First-principles data

Q: What does HSE06 give for the (1 1 0) tetragonal Ru2CoNi2Al5 surface in #99 (6.2-Å-thick slab)?
A: The N(E) within ~0.2 eV of EF is 0.316 states/eV per atom.

Q: What does r²SCAN+SOC give for the (0 1 0) monoclinic Ca5LaN4 surface in #12 (3.6-Å-thick slab)?
A: The N(E) within ~0.2 eV of EF is 0.239 states/eV per atom.

Task: estimate the optPBE-vdW result for the (100) surface of Pd5Ag7 in C2/m (6.4 Å film) (remark: doubtful).
Answer: N(E) within ~0.2 eV of EF 0.503 states/eV per atom

Q: What does r²SCAN+D3(BJ)+SOC give for the (1 1 0) tetragonal Ca4YIn5 surface in #123 (10.7-Å-thick slab) (remark: doubtful)?
A: The N(E) within ~0.2 eV of EF is 0.618 states/eV per atom.

Q: What does HSE06 give for the (1 0 0) monoclinic Mo2Rh2Pt5 surface in #12 (16.5-Å-thick slab)?
A: The N(E) within ~0.2 eV of EF is 0.612 states/eV per atom.

Task: estimate the PBEsol result for the (111) surface of La2NiGa6 in Fm-3m (5.1 Å film).
Answer: N(E) within ~0.2 eV of EF 0.771 states/eV per atom

Task: estimate the vdW-DF-cx result for cubic MoCr in #221.
Answer: N(E) within ~0.2 eV of EF 0.654 states/eV per atom and mean Fermi speed 4.855 10⁵ m/s

Task: estimate the PBEsol result for tetragonal Ta4N5 in #87.
Answer: N(E) within ~0.2 eV of EF 0.171 states/eV per atom

Q: What does BEEF-vdW give for the (0 1 0) orthorhombic TiCo3Al2 surface in #65 (18.3-Å-thick slab)?
A: The N(E) within ~0.2 eV of EF is 0.579 states/eV per atom, the spin polarization near EF is 28.02 % and the largest local magnetic moment (spin contribution) is 0.493 Bohr magnetons.

Task: estimate the r²SCAN+SOC result for the (1 0 0) tetragonal BaCu2P2 surface in #139 (7.9-Å-thick slab) (remark: doubtful).
Answer: N(E) within ~0.2 eV of EF 0.487 states/eV per atom

Q: What does r²SCAN give for the (1 1 0) cubic MgAg2Cu surface in #225 (4.4-Å-thick slab) (remark: doubtful)?
A: The N(E) within ~0.2 eV of EF is 0.377 states/eV per atom.

Q: What does r²SCAN+rVV10 give for the (0 0 1) orthorhombic Pt6Ni5P surface in #71 (17.2-Å-thick slab)?
A: The N(E) within ~0.2 eV of EF is 0.971 states/eV per atom, the spin polarization near EF is -57.67 % and the largest local magnetic moment (spin contribution) is 1.032 Bohr magnetons.

Task: estimate the optB88-vdW result for the (11-20) trigonal Sc3Sb2S surface in #164 (7.8-Å-thick slab).
Answer: N(E) within ~0.2 eV of EF 0.480 states/eV per atom

Q: What does r²SCAN give for the (001) surface of Fe2Ir in Cmcm (4.0 Å film) (remark: not the ground state)?
A: The N(E) within ~0.2 eV of EF is 0.976 states/eV per atom, the spin polarization near EF is -22.55 % and the largest local magnetic moment (spin contribution) is 3.053 Bohr magnetons.

Q: What does r²SCAN-L give for the (11-20) surface of Zr2Zn2GaAl in P-6m2 (8.5 Å film)?
A: The N(E) within ~0.2 eV of EF is 0.568 states/eV per atom.

Q: What does PBEsol give for the (11-20) hexagonal HfZrPd4In2 surface in #187 (6.7-Å-thick slab)?
A: The N(E) within ~0.2 eV of EF is 0.825 states/eV per atom.